According to PBE0-D3(BJ) on r²SCAN+rVV10 geometries, one NH3 molecule in hydrogenated amorphous SiC with 42 atomic percent hydrogen (simulated as Si40C44H60) (remark: not checked against measurements; the glass is a bond-switching model) has a binding energy at the deepest site in the host (free gas as zero, negative if bound, median across 5 cells) of -0.36 eV.